{"compound": "Pm-3m NbRh3(100) on Fm-3m BaTe(100)", "method": "r2SCAN+rVV10 with HSE06 band edges", "remark": "this method failed a lab check: a barrier's change between two metals on one substrate", "n-type SBH [eV]": 0.512, "p-type SBH [eV]": 1.53}
{"compound": "Fm-3m Ag(100) on I-42m Cu2ZnGeSe4(001)", "method": "r2SCAN+rVV10 with HSE06 band edges", "remark": "this method failed a lab check: a barrier's change between two metals on one substrate", "n-type SBH [eV]": 0.0220, "p-type SBH [eV]": 0.773}
{"compound": "Cr/AlGaAs2(001) metal-semiconductor junction", "method": "r2SCAN with HSE06 band edges", "remark": "this method failed a lab check: a barrier's change between two contacts on one III–V crystal; this method failed a lab check: a barrier's change between two nitrides or other such compounds on Si or Ge", "n-type SBH [eV]": 0.929, "p-type SBH [eV]": 0.810}
{"compound": "cubic Nb3Te(100)/tetragonal AgAlS2(101)", "method": "r2SCAN+rVV10 with HSE06 band edges", "remark": "this method failed a lab check: a barrier's change between two metals on one substrate", "n-type SBH [eV]": 1.39, "p-type SBH [eV]": 1.80}
{"compound": "GaS monolayer contacted by Au(111)", "method": "r2SCAN+rVV10 with HSE06 band edges", "remark": "this method failed a lab check: a barrier's change between two contacts, against spectra", "n-type SBH [eV]": 0.866, "p-type SBH [eV]": 2.41}
{"compound": "hexagonal Pd2Si(0001)/orthorhombic Sr2Sn(100)", "method": "r2SCAN+rVV10 with HSE06 band edges", "remark": "this method failed a lab check: a barrier's change between two metals on one substrate", "n-type SBH [eV]": 0.0662, "p-type SBH [eV]": 0.461}
{"compound": "RuAl(110) on HfO2(101) (tetragonal zirconia structure)", "method": "r2SCAN+rVV10 with HSE06 band edges", "n-type SBH [eV]": 2.37}
{"compound": "TaN(10-10) (P-6m2)/cubic InP(110)", "method": "r2SCAN+rVV10 with HSE06 band edges", "remark": "this method failed a lab check: a barrier's change between two metals on one substrate", "n-type SBH [eV]": 0.850, "p-type SBH [eV]": 0.532}